Calculated properties

r2SCAN+rVV10 predicts that one H2O molecule in a-MgAl₂O₄ (static, min.-energy site, 1 cell, d(center–nearest atom) = 2.18 Å in pristine glass, min. contact d(H···O) = 1.65 Å) (remark: a learned potential made the glass; bonds of the glass change; for the intact gas, which may also react with the glass) has a harmonic wavenumber of the guest with the glass held still (highest mode) of 3660 cm-1, a harmonic wavenumber of the guest with the glass held still (2nd highest mode) of 2980 cm-1, a harmonic wavenumber of the guest with the glass held still (3rd highest mode) of 1620 cm-1, a harmonic wavenumber of the guest with the glass held still (4th highest mode) of 950 cm-1, a harmonic wavenumber of the guest with the glass held still (5th highest mode) of 710 cm-1 and a harmonic wavenumber of the guest with the glass held still (6th highest mode) of 630 cm-1.
r2SCAN+rVV10 predicts that one He atom in a-SiOₓ (x = 1.75, Si₄₀O₇₀ model) (static, min.-energy site, 1 cell, d(center–nearest atom) = 3.16 Å in pristine glass, min. contact d(He···O) = 3.15 Å) (remark: the glass is a bond-switching model) has a harmonic wavenumber of the guest with the glass held still (highest mode) of 80 cm-1 and a harmonic wavenumber of the guest with the glass held still (2nd highest mode) of 60 cm-1.